crystal, system, method, remark, result
"Ge(100)-(2×1), with one SH and one H on each dimer, and every SH on the same side of the row", "reaction S-H* + Si2Cl6 → S-Si(SiCl3)Cl2* + HCl (first ligand exchange; SiCl3 = trichlorosilyl), 1.28 nm² cell", transition-state theory on rev-vdW-DF2//r2SCAN+rVV10, r2SCAN+rVV10 missed its lab check on barriers, "base-10 logarithm of the per-site rate (s⁻¹, per free site) of barrier crossing from the gas at 1 Torr and 100 °C -7.2; base-10 logarithm of the per-site rate (s⁻¹, per free site) of barrier crossing from the gas at 1 Torr and 200 °C -5.8; base-10 logarithm of the per-site rate (s⁻¹, per free site) of barrier crossing from the gas at 1 Torr and 300 °C -4.8; base-10 logarithm of the per-site rate (s⁻¹, per free site) of barrier crossing from the gas at 1 Torr and 400 °C -4.1; log10 of the rate constant in s⁻¹ from the adsorbed state at 100 °C 0.7; log10 of the rate constant in s⁻¹ from the adsorbed state at 200 °C 3.0"
Cl-passivated Si(111), "reaction SiH4(g) + Cl* → SiH3* + HCl(g) (exchange with a surface group; the two bonds swap partners) at a surface Si atom, 1.15 nm² surface cell", transition-state theory on RPBE//r2SCAN+rVV10, not checked against measurements; a lower path may exist, "log10 reaction rate (s⁻¹ per free site, from the gas, 1 Torr, 400 °C) -33.2; log10 reaction rate (s⁻¹ per free site, from the gas, 1 Torr, 600 °C) -24.8; log10 reaction rate (s⁻¹ per free site, from the gas, 1 Torr, 800 °C) -19.5; log10 reaction rate (s⁻¹ per free site, from the gas, 1 Torr, 1000 °C) -15.8"
"SiO2 (amorphous, OH coverage 4.1 nm⁻²)", "reaction (O)2GaMe* + H2O → (O)2Ga(OH)* + CH4 (co-reactant's ligand exchange; following O-H* + GaMe3 → O-GaMe2* + CH4 and then O-H* + O-GaMe2* → (O)2GaMe* + CH4; the grafted Ga is bonded to two O of the surface), 1.45 nm² surface cell", transition-state theory on HSE06-D3(BJ)//r2SCAN+rVV10 with a ωB97M-V cluster correction, r2SCAN+rVV10 missed its lab check on barriers; one patch of a glass that a learned potential made, "log10 reaction rate (s⁻¹ per free site, from the gas, 1 Torr, 200 °C) -6.5; log10 reaction rate (s⁻¹ per free site, from the gas, 1 Torr, 300 °C) -4.9; log10 reaction rate (s⁻¹ per free site, from the gas, 1 Torr, 400 °C) -3.8; log10 of the rate constant (s⁻¹) for reaction from the adsorbed state at 100 °C -10.9; log10 of the rate constant (s⁻¹) for reaction from the adsorbed state at 200 °C -5.8; log10 of the rate constant (s⁻¹) for reaction from the adsorbed state at 300 °C -2.6"
β-Si3N4(0001) with 6.0 NH2 and 6.0 NH per nm², "reaction N-H* + SiMe2Cl2 → N-SiMe2Cl* + HCl (first ligand exchange), 1.50 nm² cell", transition-state theory on HSE06-D3(BJ)//r2SCAN+rVV10 with a CCSD(T) cluster correction, r2SCAN+rVV10 missed its lab check on barriers, "log10 reaction rate (s⁻¹ per free site, from the gas, 1 Torr, 100 °C) -4.4; log10 reaction rate (s⁻¹ per free site, from the gas, 1 Torr, 200 °C) -3.6; log10 reaction rate (s⁻¹ per free site, from the gas, 1 Torr, 300 °C) -3.0; log10 reaction rate (s⁻¹ per free site, from the gas, 1 Torr, 400 °C) -2.6; log10 of the rate constant (s⁻¹) for reaction from the adsorbed state at 100 °C 2.0; log10 of the rate constant (s⁻¹) for reaction from the adsorbed state at 200 °C 4.0"
Si(001)-2×1 with H termination, "reaction GeH3SiH3(g) + H* → GeH3* + SiH4(g) (exchange with a surface group; the molecule's Ge atom gives one of its own H atoms to the leaving group, and takes the surface's) at a surface Ge atom next to Si, 2.36 nm² surface cell", transition-state theory on rev-vdW-DF2//r2SCAN+rVV10, not checked against measurements, "log10 reaction rate (s⁻¹ per free site, from the gas, 1 Torr, 400 °C) -5.3; log10 reaction rate (s⁻¹ per free site, from the gas, 1 Torr, 600 °C) -3.3; log10 reaction rate (s⁻¹ per free site, from the gas, 1 Torr, 800 °C) -2.0; log10 reaction rate (s⁻¹ per free site, from the gas, 1 Torr, 1000 °C) -1.1; log10 of the rate constant (s⁻¹) for reaction from the adsorbed state at 400 °C 3.3; log10 of the rate constant (s⁻¹) for reaction from the adsorbed state at 600 °C 5.7"